[HSEsol] Cs2LuO2F in Cmcm: computed electronic band gap = 4.1 eV
[r2SCAN+rVV10] Sc3UZrS5 in R3m: density = 5.67 g/cm3, E_compound − E_competing phases = 68 meV atom⁻¹, E_coh = 5.96 eV/atom, total density of states (TDOS) at E_F = 0.62 per eV per atom
[r2SCAN+U] KCuNiF6 in R-3m: formation energy per atom = -2.2 eV/atom
[DD-RSH-CAM] magnesium alanate (MgAl2H8) in P2: computed electronic band gap = 5.4 eV